Calculations on a Ni2NpGe2(100) slab (I4/mmm, No. 139) (4.0 Å thick) with DFT (PBEsol) (remark: not the ground state) yield a calculated energy gap of 0.00 eV.
With r2SCAN meta-GGA, we obtain for the (110) surface of RhZnSn (F-43m) (6.4 Å film) a surface energy per unit area of 1.14 J m-2.
Calculations on a NiPt2Co(110) slab (Pmm2, No. 25) (6.5 Å thick) with HSEsol yield a work function of 5.02 eV.
With DFT (PBEsol), we obtain for V11Pt (Immm) a ΔE_f of -0.18 eV atom⁻¹.